Simulation summary

unpassivated germanium (100) in the p(2×2) tilted-dimer structure, surface Ge atom (bonded to 3 Ge, and to N of the adsorbate; 0.6 Å below the adsorbate-free surface's top heavy atom; one of 2 alike) beside intact adsorbed HfCp(NMe2)3, coverage 0.78 per nm²
functional: HSE06 ΔSCF on r2SCAN+rVV10 geometries
remark: its lab check passed, but had no case like this; partly dissociated, with a bond stretched by over 18%; a 3p hole stands in for the 3d one
Ge 3d5/2 core-level binding energy (CLBE, from the surface's pre-adsorption vacuum level, aligned to one measured peak): 34.17 eV
Ge 3d5/2 binding energy shift relative to the substrate peak: 0.35 eV